With HISS, we obtain for the (100) facet of Zn2MgSe2Te (space group Imm2) (8.3-Å-thick slab) a calculated smallest direct gap of 3.455 eV. With HSE06 hybrid DFT, we obtain for the (110) facet of In3As2Sb (space group Cmc21) (4.3-Å-thick slab) a calculated smallest direct gap of 2.487 eV.